Simulation summary

compound; symmetry; case; functional; remark; result
α-cristobalite SiO2(101) slab terminated by 4.9 single Si–OH groups per nm² of surface; -; etch step (*NH)SiF2(CH3) + HF(g) + NH3(g) → *NH2 + NH3(g) + SiF3(CH3)(g) (HF breaking the last Si-N back bond, with NH3 as the proton's relay), 1.63 nm² surface cell; rev-vdW-DF2//r2SCAN+rVV10; not checked against measurements; "ΔE_rxn with reactants and products at infinite separation -0.41 eV; reaction energy ΔE at the most favourable site found (isolated reactants to isolated products) -0.64 eV; ΔE (separated reactants → adsorbed products) -1.12 eV"
elemental silicon-I; -; zinc substitutional next to a carbon interstitial, total magnetization (μB): 0 for q = 0, 1 for q = -1, metastable minimum for q = 0; DD-r2SCAN; "the same atoms are lower as another defect; such barriers missed their lab check, and real ones can be far lower"; "classical barrier to electron trapping by the defect in charge state 0, from configuration-coordinate curves 1.67 eV; nonradiative electron capture barrier in the Marcus approximation, charge state 0 before capture 1.29 eV; Marcus barrier for hole capture in charge state -1 0.78 eV"
Al3Ta; I4/mmm; interstitial C next to a vacancy of Al, vacancy on the 4d Al site, D022 structure; PBEsol + defect scattering theory; "not checked against measurements; only the initial slope, as a whole at.% may add far less; spin-orbit coupling would change it"; Δρ_0,avg/c in the dilute limit 86.4 μΩ cm per at.%
initially bare ZrN(100), after replacing 2.4 N per nm² by 3 Cl each; -; reaction N(surface) + 3 HCl(g) → 3 Cl(surface) + NH3(g), 0.84 nm² cell; rev-vdW-DF2//r2SCAN+rVV10; not checked against measurements; "coverage-averaged reaction energy, 0 → this coverage -3.83 eV; coverage-averaged reaction energy, 1.2 nm⁻² → this coverage -3.38 eV"
bare Mo(110) surface; -; "gain peak (mostly the umbrella of CH3 bonded to C; the 3rd highest in wavenumber of 3 such) in the infrared difference spectrum (after less before, reacting groups only, field normal to the surface, 20 cm-1 line width) of the step ZnEt2 → ZnEt* + Et*, cell area 1.1 nm²"; r2SCAN+rVV10; "not checked against measurements; the product may have lower forms"; IR intensity gain per cell, expressed as a single line of equal peak height 4.2 km/mol
the reaction Ti(NH3)CpCl2* → Ti(NH3)CpCl* + Cl* on N/Ti-terminated TiN(100); -; -; optB88-vdW//rev-vdW-DF2; the same calculation in rev-vdW-DF2 missed its lab check; E_TS − E_IS, with the adsorbed reactant as initial state 0.18 eV
indium zinc oxide (amorphous, 5 In per 1 Zn); -; "O atom (bonded to 4 In; to 3 In without the defect; 3.33 Å from the defect) at an O vacancy holding two H (charge +2; as one H on metal and a hydroxyl; the missing O was bonded to 2 In and 1 Zn; nearest metals Zn at 1.9 Å, In at 2.3 Å, In at 2.5 Å, Zn at 2.7 Å and In at 3.4 Å)"; HSE06 on r2SCAN geometries; "such values missed their lab check; a learned potential made the glass"; electric quadrupole coupling constant C_Q of the O-17 nucleus -2.39 MHz
α-Ga2O3:Si (R-3c) with 1.56% of Ga replaced by Si (6.5 × 10^20 cm^-3); -; neutral dopants in a periodic supercell, undoped r2SCAN lattice parameters, without SOC; r2SCAN; not checked against measurements; "shift of the valence band maximum on doping, referenced to the host atomic cores -0.009 eV; unfolded spectral weight of the valence band maximum 98 %; Si character of the VBM 0.0 %; host-core-aligned shift of the conduction band minimum (CBM) with doping -0.039 eV; fraction of spectral weight preserved at the conduction band edge 100 %; proportion of the CBM wavefunction residing on Si 0.5 %"
bare Si0.5Ge0.5(100), with buckled dimers (p(2×2)); -; Al atom (bonded to 2 C and Cl, and to Ge of the surface) of intact adsorbed AlMe2Cl, coverage 0.82 per nm²; r2SCAN on r2SCAN+rVV10 geometries; "one random arrangement of the alloy; at best metastable, as a reacted form is lower"; "Q_Bader of Al (ground state) 2.19 e; Al Bader charge (core-hole state, incl. hole charge) 1.78 e; adsorbate Bader electron gain in the core-hole state (overstates charge transfer) 0.80"
θ-TaN(0001), with a full layer of NH in the places of the next N; -; "Cl atom (in ClMoO2; bonded to Mo; accepting 2 H bonds from N) of the adsorbed product of the step N-H* + MoO2Cl2 → N-MoO2Cl* + HCl, adsorbed at a surface density of 1.12 × 10¹⁴ per cm²"; RPBE ΔSCF on r2SCAN+rVV10 geometries; "its lab check passed, but had no case like this; an idealized termination; the program warned about the relaxation's electronic state; the slab is probably too thin, so it may be 0.4 eV off; the product may have lower forms"; Cl 2p3/2 core-level binding energy relative to E_F (calibrated against one experimental peak) 199.11 eV
reaction Cu(hfac)(cod)* → Cu(cyclo[CH2CH2CHCHCH2CHCHCH])(hfac)* + H* on Al-terminated θ-CuAl2(001) precovered with 15.9 Al per nm²; -; 1.83 nm² cell, cod: 1,5-cyclooctadiene, hfac: hexafluoroacetylacetonate; harmonic transition-state theory on r2SCAN+rVV10//rev-vdW-DF2; "the same calculation in rev-vdW-DF2 missed its lab check on clean surfaces' barriers; the surface itself rearranges; may be too fast, as any rise to the separated fragments isn't counted"; "log10 k_fwd (s⁻¹) at 200 °C -2.6; log10 k_fwd (s⁻¹) at 300 °C 0.2; log10 k_fwd (s⁻¹) at 400 °C 2.2"
3C-SiC; F-43m; Mn on Si's site, net spin 2 μB at charge +1 and 3 μB at charge 0; DD-r2SCAN; "from an extrapolated curve; such barriers missed their lab check, and real ones can be far lower"; classical barrier to electron trapping by the defect in charge state +1, from configuration-coordinate curves 0.67 eV